Simulation summary

Calculations on H elimination from adsorbed Si$_{2}$H$_{6}$ to adsorbed SiH$_{3}$SiH$_{2}$ on Si-terminated IrSi(011) (lattice axes b < a < c) carrying 7.6 preadsorbed Si/nm² (1.57 nm² cell) with r2SCAN+rVV10//rev-vdW-DF2 (remark: not checked against measurements) yield a reaction energy (each species adsorbed separately) of -1.31 eV.
Calculations on the recoil ejection of N from the surface of TiN(111), with a full layer of O in the places of the next N (kick along the outward normal to the N atom, which has 6 N-Ti bonds to the surface and lies 2.18 Å below the highest atom, 0.93 nm² cell at 0 K, one trajectory after a recoil of 18.31 eV) with r2SCAN molecular dynamics yield a gain in potential energy (at 3.46 fs) of 2.34 eV, a gain in potential energy (at 7.37 fs) of 7.09 eV, a gain in potential energy (at 11.29 fs) of 9.16 eV, a gain in potential energy (at 16.64 fs) of 7.95 eV, a gain in potential energy (at 22.4 fs) of 9.21 eV and a gain in potential energy (at 28.17 fs) of 12.37 eV.
With r2SCAN, we obtain for a Zn atom (bonded to 3 O; 2.37 Å from the defect) at interstitial H (charge -1; as a hydroxyl; nearest metals Zn at 2.4 Å, Zn at 2.5 Å, Ga at 2.6 Å, Zn at 2.7 Å and Ga at 2.9 Å) in a-Ga-Zn-O (cation ratio Ga:Zn = 1:1) (remark: not checked against measurements; a learned potential made the glass; metals trap two of the electrons; without the cell's charged background, about 0.2 eV higher per unit of positive charge; with the core hole its sign may differ) an initial-state Zn 1s binding-energy shift (relative to its element's mean in the defect-free film) of 1.19 eV and an initial-state Zn 1s binding-energy shift (relative to the same atom without the defect) of 0.42 eV.
Calculations on dissolved Cd in AuAl2 (Fm-3m) (rich limits set by the pure elements or spontaneous vacancies, ignoring other compounds) with optB86b-vdW on r2SCAN geometries (remark: the same calculation in r2SCAN missed its lab check) yield an equilibrium activation energy of diffusion by Al vacancies, from its most stable site (Au-rich) of 1.93 eV and an equilibrium activation energy of diffusion by Al vacancies, from its most stable site (Al-rich) of 2.59 eV.
Calculations on a Mo$_{\mathrm{Sn}}$ center in cassiterite (SnO$_{2}$) (in its lowest form at each charge) with r2SCAN (remark: not checked against measurements) yield a lowest principal value of the elastic dipole (positive if it expands the crystal) (charge +2, Fermi level at the valence band top) of -10.5 eV, a middle principal value of the elastic dipole (positive if it expands the crystal) (charge +2, Fermi level at the valence band top) of -6.2 eV and a highest principal value of the elastic dipole (positive if it expands the crystal) (charge +2, Fermi level at the valence band top) of 0.1 eV.
With HSE06, we obtain for S$_{\mathrm{O}}$–B$_{\mathrm{Si}}$ in α-quartz SiO$_{2}$ (P3$_{2}$21, #154) (charge +2, spin 1/2, about C1 symmetry, nucleus: Si with 3 O at 1.58 to 1.60 Å and 1 S at 2.36 Å, 2.36 Å from the atom with the most spin) (remark: the isotropic part lacks core polarization) an isotropic ²⁹Si hyperfine coupling a of 19.6 MHz and an axial ²⁹Si hyperfine coupling b (A∥ = a + 2b) of 0.76 MHz.
Calculations on a surface Hf atom (bonded to 6 O, and to I of the adsorbate; 1.8 Å below the adsorbate-free surface's top heavy atom; one of 2 alike) beside reacted SiI4 (split into I3Si (on Hf and O) and I (on Hf)) on monoclinic HfO$_{2}$($\bar{1}$11) hydroxylated to 2.3 bridged and 2.3 terminal OH groups/nm² (coverage 0.76 per nm²) with HSE06 ΔSCF on r2SCAN+rVV10 geometries (remark: its lab check passed, but had no case like this; other products may be lower; less sure for a transition metal in a compound) yield a core-level Hf 4f7/2 binding-energy shift (relative to the substrate's own line) of -0.01 eV.
With transition-state theory with Eckart tunneling on r2SCAN-D4//ωB97X-D3(BJ), we obtain for the formation of Ir(SiH2Cl)Cl4 from IrCl3 and SiH2Cl2 by gas-phase oxidative addition (remark: the same calculation in ωB97M-V missed its lab check on rates; overstated, as the saddle lies below the reactants; may be far slower at low pressure; strong spin-orbit coupling is left out) a log10 of the rate constant in cm³ molecule⁻¹ s⁻¹ (100 °C, high-pressure limit) of -12.4, a log10 of the rate constant in cm³ molecule⁻¹ s⁻¹ (200 °C, high-pressure limit) of -13.0, a log10 of the rate constant in cm³ molecule⁻¹ s⁻¹ (300 °C, high-pressure limit) of -13.4 and a log10 of the rate constant in cm³ molecule⁻¹ s⁻¹ (400 °C, high-pressure limit) of -13.6.
Calculations on the product complex of the gas-phase abstraction Rh(MeCp)(chd) + O → Rh(cyclo[C(CH2)CHCHCHCH])(chd) + OH (triplet; chd: 1,3-cyclohexadiene) with ωB97X-D3(BJ) yield an entropy at 298 K and 1 bar relative to the separated reactants of -118.6 J/(mol K), a Rh-O distance (additional bond between the two reactants) of 1.94 Å, a Rh-O Mayer bond order (additional bond between the two reactants) of 0.85, a total Hirshfeld charge on the first reactant's atoms of 0.41 e and a net spin population on the first reactant's atoms of 1.85.
With harmonic transition-state theory on RPBE//rev-vdW-DF2, we obtain for the elementary step cyclo[CH$_{2}$CH$_{2}$CH$_{2}$CH$_{2}$CH$_{2}$CH$_{2}$CH$_{2}$CH$_{2}$]* → cyclo[CH$_{2}$CH$_{2}$CH$_{2}$CH$_{2}$CH$_{2}$CH$_{2}$CH$_{2}$CH]* + H* on the Pt(111) surface a log10 of the backward rate constant in s⁻¹ (300 °C, per site at unit coverages) of 5.5 and a log10 of the reaction probability per collision from the gas (300 °C) of -15.5.
With r2SCAN+rVV10, we obtain for the reaction O-H* + (O)2InMe* → (O)3In* + CH4 (later ligand exchange; following O-H* + InMe3 → O-InMe2* + CH4 and then O-H* + O-InMe2* → (O)2InMe* + CH4; the grafted In is bonded to three O of the surface) on bixbyite-structure In$_{2}$O$_{3}$(111) surface hydroxylated with 3.4 bridge-bonded OH per nm² (1.78 nm² cell) (remark: not checked against measurements) a reaction energy (to the separated products, at the best site found) of 2.74 eV.
With PBEsol, we obtain for the band of the umbrella of CH3 bonded to N (one mode per cell) at the reacting site after the step N-Hf(NH2)(NEtMe)2* + NH3 → N-Hf(NH2)2(NEtMe)* + HNEtMe (earlier: Hf(NEtMe)4 binds at N-H and loses NEtMe as HNEtMe, then NH3 replaces the grafted group's NEtMe with NH2, releasing HNEtMe) on β-Si$_{3}$N$_{4}$(0001) with surface densities of 6.0 nm⁻² for NH$_{2}$ and 6.0 nm⁻² for NH (1.5 nm² cell) (remark: not checked against measurements; the product may have lower forms) an infrared intensity (per cell, field normal to the surface) of 0.1 km/mol.
With r2SCAN+rVV10, we obtain for a surface O atom (bonded to H and Zn, and to Si of the adsorbate; donating an H bond to O; 0.6 Å above the adsorbate-free surface's top heavy atom) beside intact adsorbed SiHCl3 on (0001) face of wurtzite-structure ZnO after hydroxylation, carrying 5.6 OH bridges per nm² (coverage 0.92 per nm²) (remark: the slab has an unscreened polarization field; at best metastable, as a reacted form is lower; a bond of the surface opens) a bond length O-H of 1.01 Å, a bond length O-Zn of 2.05 Å, a bond length O-Si (to the adsorbate) of 1.71 Å and a hydrogen-bond length from H to its acceptor (donated to O) of 1.59 Å.
With harmonic transition-state theory on RPBE//rev-vdW-DF2, we obtain for the reaction MoBr4* + Si* → MoBr3* + SiBr* on Mo(110) precovered with 10.7 Si per nm² (1.12 nm² cell) (remark: an adsorbed state may be short-lived; may be too fast, as any rise to the separated fragments isn't counted) a log10 of the forward rate constant in s⁻¹ (200 °C, per site at unit coverages) of 7.5, a log10 of the forward rate constant in s⁻¹ (300 °C, per site at unit coverages) of 8.3 and a log10 of the forward rate constant in s⁻¹ (400 °C, per site at unit coverages) of 8.9.
With r2SCAN+rVV10, we obtain for an O atom (bonded to C; O-C 1.15 Å; one of 2 alike) of intact adsorbed dicobalt hexacarbonyl tert-butylacetylene on bare RuAl (110) substrate (coverage 1.00 per nm²) (remark: partly dissociated, with a bond stretched by over 18%; at best metastable, as a reacted form is lower) a height above the adsorbate-free surface's top heavy atom of 5.0 Å.
With r2SCAN+rVV10//rev-vdW-DF2, we obtain for the reaction CO2* → CO* + O* on Rh(211) precovered with 7.5 O per nm² (1.07 nm² cell) (remark: the same calculation in rev-vdW-DF2 missed its lab check on clean surfaces' barriers; the barrier may be too high, as the path starts above the reactants' lowest state; the layer rearranges into a higher form than its reference, and a lower one may exist; the slab's lower magnetic state isn't used; it binds differently on the clean surface) an energy of the transition state less that on the clean surface, both relative to the gas of 0.99 eV.